First-principles data

[r²SCAN+rVV10] RuSF₂ [P3₁21]: magnetization M = 0.0 μ_B/atom
[r²SCAN] Cu₃Zn₂O₅ [P2/m]: largest site-resolved magnetic moment = 0.61 μ_B, magnetic polarization J = 0.00 T, min(E_non-FM) − EFM = -56 meV per magnetic atom
[r²SCAN] Mn2FeNi9 [P-3m1]: heat of formation = -0.2 eV atom⁻¹
[r²SCAN+rVV10] Ti₂Au₅As₂ [Pmc2₁]: magnetization M = 0.0 μ_B/atom
[r²SCAN+U] HfV₄O₆ [P3̄1m]: modulus of rigidity (G) = 95 GPa, E-modulus = 241 GPa
[r²SCAN] Ca₃Zr₂As₃ [I4/mmm]: heat of formation = -1.2 eV atom⁻¹
[HSE06] MgBeH4 [Cmcm]: computed E_gap = 4.1 eV
[r²SCAN+rVV10] BiCu3O4 [Pmmn]: average volume per atom = 13 Å³/atom
[r²SCAN] La₂Ga₃Ge [P6̄m2]: computed E_gap = 0.0 eV
[G0W0 with the Bethe-Salpeter equation (from r²SCAN)] ordered Ge₀.₇₅Si₀.₂₅O₂ [C2/m]: computed optical band gap (G0W0-BSE) = 5.04 eV, energy of the lowest-lying direct excitonic state at the G₀W₀+BSE level = 5.04 eV, computed binding energy of the exciton associated with the optical gap = 0.27 eV
[r²SCAN] LiMg₂CoFeS₅ [C2]: average volume per atom = 21 Å³/atom
[r²SCAN] Zr₂Nb₄Fe₇ [R3̄m]: average volume per atom = 15 Å³/atom
[r²SCAN] CoPd₅Pb₂Bi₂Se₄ [Cm]: average volume per atom = 22 Å³/atom
[r²SCAN] Ti₆FeC₇ [R3̄]: largest site-resolved magnetic moment = 2.15 μ_B, magnetic polarization J = 0.00 T, abs(P(EF)) = 0.00 %, min(E_non-FM) − EFM = -43 meV per magnetic atom
[r²SCAN] V₅Fe₄B₂ [Cmmm]: magnetization M = 0.4 μ_B/atom
[r²SCAN+rVV10] Na₂MgSc₂Te₅ [P3m1]: modulus of rigidity (G) = 20 GPa, E-modulus = 50 GPa